First-principles data

Mg2 N4 Si1 Ti1 (Pm) / SevenNet-l3i5 (machine-learned potential) / energy per atom referenced to the Pmn21 atomic arrangement: 30.22 meV atom⁻¹
lead tin sulfide (Pb$_{3}$SnS$_{4}$) (P4/mmm), Pm-3m order / r2SCAN meta-GGA (remark: doubtful: the cells may differ in a second way, such as a distortion that only some of them made, so their differences needn't come from the stated change) / energy per atom referenced to the Pmn21 atomic arrangement: 10.84 meV atom⁻¹
Ga1 Mg2 N4 Sb1 (Pm) / BEEF-vdW / energy per atom referenced to the Pmn21 atomic arrangement: 63.84 meV atom⁻¹
S1 Se1 Sn1 (Pm) / HSE06+D3 / energy per atom referenced to the Pmn21 atomic arrangement: 4.871 meV atom⁻¹
copper zinc tin sulfide (Cu$_{2}$ZnSnS$_{4}$) (Pmc2$_{1}$) / SCAN+rVV10 (remark: doubtful: it includes the strain energy of another functional's geometry) / energy per atom referenced to the Pmn21 atomic arrangement: 39.75 meV atom⁻¹
N1 P1 Ru1 (Cm) / LAK (remark: doubtful: it includes the strain energy of another functional's geometry) / energy per atom referenced to the Pmn21 atomic arrangement: 60.72 meV atom⁻¹
Cd4 S3 Se1 (Pc) / HSE06 hybrid DFT / energy per atom referenced to the Pmn21 atomic arrangement: 1.144 meV atom⁻¹
H2 Li2 O1 S1 (Pm) / r2SCAN meta-GGA / energy per atom referenced to the Pmn21 atomic arrangement: 29.12 meV atom⁻¹
S1 Se3 Zn4 (Pmc2$_{1}$) / DFT (PBEsol) / energy per atom referenced to the Pmn21 atomic arrangement: 0.792 meV atom⁻¹
palladium platinum boride (PdPtB) (Cm) / HISS (remark: doubtful: it includes the strain energy of another functional's geometry) / energy per atom referenced to the Pmn21 atomic arrangement: -1.397 meV atom⁻¹
F1 H1 Mg1 (Ima2) / RPA@r²SCAN / energy per atom referenced to the Pmn21 atomic arrangement: -3.455 meV atom⁻¹